| compound | case | method | remark | result |
|---|---|---|---|---|
| a free-standing (100) film of 8 cation layers cut from tetragonal (P42/nmc) ZrO2 | indexed on a 3.6 × 3.6 × 5.2 Å cell, with 3 × (O replaced by NH) on each face per 37 Å² cell | LDA on r²SCAN+rVV10 geometries | not checked against measurements; it may have no barrier to the lower form; sensitive to the arrangement of H; only metastable | absolute value of the vacuum-level discontinuity across the film 0.09 eV |
| a free-standing (110) film of 6 cation layers cut from tetragonal (P42/nmc) Hf0.5Zr0.5O2 | indexed on a 3.6 × 3.6 × 5.2 Å cell, Hf and Zr in alternate planes, with 1 HF taken up on each face per 26 Å² cell | HSE06 on r²SCAN+rVV10 geometries | not checked against measurements; it may have no barrier to the lower form; sensitive to the arrangement of H; only metastable | absolute value of the vacuum-level discontinuity across the film 0.01 eV; ionization potential change ΔI compared with the bare slab (bulk valence band top to vacuum level, both faces averaged) -0.01 eV |
| slab model of the orthorhombic Pbcn HfO2 (100) surface (free-standing, 6 cation layers) | 1 adsorbed H2O per face per 30 Å² surface unit cell, indices based on a 4.9 × 5.7 × 5.2 Å unit cell | HSE06 on r²SCAN+rVV10 geometries | not checked against measurements; sensitive to the arrangement of H | absolute value of the vacuum-level discontinuity across the film 0.00 eV; ionization potential change ΔI compared with the bare slab (bulk valence band top to vacuum level, both faces averaged) -0.58 eV |